Simulation summary

compound & space group & system & method & remark & result \\
\hline
KCdIrH6 (potassium cadmium iridium hydride) & F-43m, no. 216 & - & RPA@r²SCAN & - & E_form -0.1 eV per atom \\
Ni2Cu3 intermetallic & P-3m1, no. 164 & - & MACE-MPA-0 (machine-learned potential) & without LO-TO splitting & ω_max(Γ) 271 cm-1 \\
SrZn2F6 (strontium zinc fluoride) & C2/m, no. 12 & +1.2% (001) biaxial strain & vdW-DF-cx & - & strain energy E_s 1.159 meV per atom; mean in-plane normal stress in the tension-positive convention 0.993 GPa \\
Ti3Co2Ni3 intermetallic & P-62m, no. 189 & - & PET-OMat-S (machine-learned potential) & without LO-TO splitting & ω_max(Γ) 266 cm-1 \\
HgTaPd & P4/nmm & - & DFT-r2SCAN & - & DOS within ~0.2 eV of E_F 0.402 states/eV per atom \\
ordered NbAs0.125P0.875 & Cmm2, no. 35 & P = 6 GPa & r²SCAN+rVV10 & - & DOS within ~0.4 eV of E_F 0.208 states/eV per atom \\
TiPtSi (titanium platinum silicide) & F-43m, no. 216 & +1% (001) biaxial strain & PET-MAD-S 1.6 (machine-learned potential) & - & strain energy E_s 2.251 meV per atom; mean in-plane normal stress in the tension-positive convention 2.215 GPa \\
Ba4N2HI & R-3m & - & PET-OMat-S (machine-learned potential) & - & lowest zone-center optical phonon frequency (negative if imaginary) 23.06 cm-1 \\